Simulation summary

B3LYP-D4/C-PCM with no outer waters run on [Pb(C6H5O7)(H2O)2]- in aqueous media, roughly square pyramidal, singlet, ligand bound by 1 alcohol OH and 2 carboxyl O, protonated at coordinated alcohol O; ligand, in any protonation state: citrate finished: shortest Pb–O(carboxyl) bond length = 2.364 Å, d_max(Pb–O_carboxyl) = 2.458 Å, bond length from Pb to the ligand's alcohol OH = 2.470 Å, shortest lead–water bond length = 2.686 Å, d_max(Pb–OH2) = 2.770 Å